Computed values

Crystal  System  Theory  Remark  E_vac − E_CBM [eV]
Sb₂Se₃  nanosheet, lattice parameters set to Sb₂S₃ values  DFT (LDA)  -  4.17
ordered MoS₁.₅Se₀.₅  nanosheet, uniaxial strain of -1.5% parallel to the shortest primitive vector  HSE06@PBE  doubtful  3.47
ordered In₀.₅Ga₀.₅S₀.₅Se₀.₅  nanosheet, isotropic in-plane strain of -0.75%  DFT-PBE  doubtful  4.58
As2S3  sheet  PBE+D3(BJ)  -  3.43
MoSSe  nanosheet  DFT-PBE  doubtful  4.49
ordered GaSe₀.₅S₀.₅  nanosheet  DFT-PBEsol  doubtful  3.94
SnBrI  nanosheet  PBE+D3(BJ)  doubtful  3.77
WSe2  sheet  DFT-HSE06  -  3.27
PbSe  nanosheet, uniaxially strained in-plane by +1%, normal to a shortest lattice vector  DFT-HSE06  -  3.06
Bi₂Te₂Se  nanosheet, isotropic in-plane strain of -0.75%  PBE+D3  -  4.33
ZrPtS₂Se₂  nanosheet  DFT-PBEsol  doubtful  5.21
AlN  sheet, -1.6% biaxial strain in its plane  rev-vdW-DF2  -  2.62
GaSe  nanosheet, uniaxial strain of +1% parallel to the shortest primitive vector  HSE06@PBE  -  3.53
Sb₂S₃  nanosheet, uniaxial strain of -0.8% parallel to the shortest primitive vector  BLYP  -  4.88
In3Al2GaSe6  sheet, +0.75% uniaxial strain along a shortest lattice vector  DFT (LDA)  doubtful  4.80
ordered GaTe₀.₅Se₀.₅  nanosheet, uniaxially strained in-plane by -1%, normal to a shortest lattice vector  DFT (LDA)  doubtful  4.53